{"compound": "diamond-cubic Ge", "system": "O(i)-Vac(Ge), at the measured lattice, charge -1, spin 1/2, about Cs symmetry, nucleus: Ge with 4 Ge at 2.45 to 2.49 Å, 7.51 Å from the atom with the most spin", "method": "HSE06", "remark": "probably depends on the cell's size; sensitive to the k-mesh; the isotropic part lacks core polarization", "isotropic ⁷³Ge hyperfine coupling a [MHz]": -17.4, "axial ⁷³Ge hyperfine coupling b (A∥ = a + 2b) [MHz]": -1.18}
{"compound": "zinc-blende Si0.5Ge0.5", "space_group": "F-43m", "system": "Vac(Si)-Vac(Ge), an ordered alloy, charge -2, spin 1, about Cs symmetry, nucleus: Ge with 4 Si at 2.40 to 2.43 Å, 4.06 Å from the atom with the most spin, mean of 2 alike", "method": "HSE06", "remark": "the isotropic part lacks core polarization", "isotropic ⁷³Ge hyperfine coupling a [MHz]": -6.21, "axial ⁷³Ge hyperfine coupling b (A∥ = a + 2b) [MHz]": -0.92}
{"compound": "beta-Si3N4", "space_group": "P63/m", "system": "Vac(N)-Ge(Si), charge -2, spin 1/2, on the N site with 3 Si at a mean 1.74 Å, about Cs symmetry, nucleus: Ge with 3 N at 2.01 to 2.15 Å and 2 Si at 2.43 Å, part of the defect and with the most spin", "method": "HSE06", "remark": "the isotropic part lacks core polarization", "isotropic ⁷³Ge hyperfine coupling a [MHz]": -527, "axial ⁷³Ge hyperfine coupling b (A∥ = a + 2b) [MHz]": -10.4}
{"compound": "α-quartz SiO2", "space_group": "P3221", "system": "Ge on Si's site next to interstitial O, charge +1, spin 1/2, about C1 symmetry, nucleus: Ge with 4 O at 1.69 to 1.93 Å, part of the defect, 1.93 Å from the atom with the most spin", "method": "r2SCAN on HSE06 geometries", "remark": "the isotropic part lacks core polarization", "isotropic ⁷³Ge hyperfine coupling a [MHz]": 4.02, "axial ⁷³Ge hyperfine coupling b (A∥ = a + 2b) [MHz]": -0.14}
{"compound": "rutile GeO2", "system": "Vac(O) center, charge +1, spin 1/2, about C2v symmetry, nucleus: Ge with 5 O at 1.78 to 1.85 Å, 3.7 Å from the atom with the most spin", "method": "DD-PBE0 on HSE06 geometries", "remark": "this charge is never the stable one; the isotropic part lacks core polarization", "isotropic ⁷³Ge hyperfine coupling a [MHz]": -13.5, "axial ⁷³Ge hyperfine coupling b (A∥ = a + 2b) [MHz]": -1.04}
{"compound": "4H-SiC", "space_group": "P63mc", "system": "Ge on Si's site next to a vacancy of C, 4H polytype, charge +1, spin 1/2, on the hexagonal site of Si and the quasi-cubic site of C, about Cs symmetry, nucleus: Ge with 3 C at 1.95 to 2.01 Å, part of the defect, 3.12 Å from the atom with the most spin", "method": "DD-PBE0 on HSE06 geometries", "remark": "the isotropic part lacks core polarization", "isotropic ⁷³Ge hyperfine coupling a [MHz]": -83.5, "axial ⁷³Ge hyperfine coupling b (A∥ = a + 2b) [MHz]": -7.01}
{"compound": "diamond cubic Si", "space_group": "Fd-3m", "system": "Cr(i)-Ge(Si), charge +1, spin 5/2, about C2v symmetry, nucleus: Ge with 4 Si at 2.39 to 2.47 Å and 1 Cr at 2.78 Å, part of the defect, 2.78 Å from the atom with the most spin", "method": "HSE06", "remark": "the isotropic part lacks core polarization", "isotropic ⁷³Ge hyperfine coupling a [MHz]": 0.02, "axial ⁷³Ge hyperfine coupling b (A∥ = a + 2b) [MHz]": -0.70}